Formula, Case, Theory, Remark, Quadrupole coupling C_Q of ¹⁷O [MHz]
amorphous InGaZnO4 quenched at 3 K/ps, "O atom (bonded to 2 Ga and 1 Zn; 2.49 Å from the defect) at an O vacancy holding two H (charge +2; as one H on metal and a hydroxyl; the missing O was bonded to 3 Ga; nearest metals Ga at 1.6 Å, Ga at 2.1 Å, Ga at 2.7 Å, Ga at 2.9 Å and In at 3.4 Å)", LAK on r²SCAN geometries, such values missed their lab check; a learned potential made the glass; includes a lasting rearrangement of the glass, -4.09